AlP (F$\bar{4}$3m), F interstitial at the P-core 30° Shockley partial dislocation, Burgers vector 1/6⟨112⟩, line along ⟨110⟩, glide plane (111), core structure: glide set, with its core atoms paired along the line, one defect per 15.5 Å of line by DFT-r2SCAN -> distance between fluorine and its closest atom in the bulk, charge -1 2.00 Å, Löwdin atomic charge on F in the bulk (q = -1) -0.49 e